Computed values

double perovskite EuBa2SbO6 by PBE+D3 => net magnetic moment μ 0.60 μ_B/atom
T′-neodymium cuprate in I4/mmm by LDA (remark: 4f moments left out) => net magnetic moment μ 0.00 μ_B/atom
intermetallic Ti2Ga in P6_3/mmc by revPBE => net magnetic moment μ 0.00 μ_B/atom
Cd2Re2O7 in Fd-3m by PBE0 => net magnetic moment μ 0.36 μ_B/atom